[detailed balance with unit sticking on rev-vdW-DF2] CH3 on Mo(111) (remark: this method missed its lab check on binding energies): log10(k_des/s⁻¹) at 200 °C = -8.8, log10(k_des/s⁻¹) at 300 °C = -4.5, log10(k_des/s⁻¹) at 400 °C = -1.4
[detailed balance with unit sticking on optB88-vdW//rev-vdW-DF2] cyclo[C(CH2CH3)CH2CH2CH2CH](ads) on Ru(0001) (remark: the same calculation in rev-vdW-DF2 missed its lab check on binding energies): log10(k_des/s⁻¹) at 200 °C = 2.0, log10(k_des/s⁻¹) at 300 °C = 4.8, log10(k_des/s⁻¹) at 400 °C = 6.7
[detailed balance with unit sticking on rev-vdW-DF2] MoOBr2 adsorbed on tetragonal MoSi2(110) with mixed Mo/Si termination (remark: this method missed its lab check on binding energies): log10(k_des/s⁻¹) at 200 °C = -31.4, log10(k_des/s⁻¹) at 300 °C = -22.5, log10(k_des/s⁻¹) at 400 °C = -16.3